First-principles data

Crystal  Symmetry  System  Functional  Remark  Charge-state transition level (0/−1) referenced to the VBM [eV]  Charge-state transition level (0/−1) under the CBM [eV]
monoclinic AgInW2O8 (silver indium tungstate)  P2/c  Mg substitutional on In (Mg_In)  DD-RSH-CAM  further charges may be stable  0.92  3.79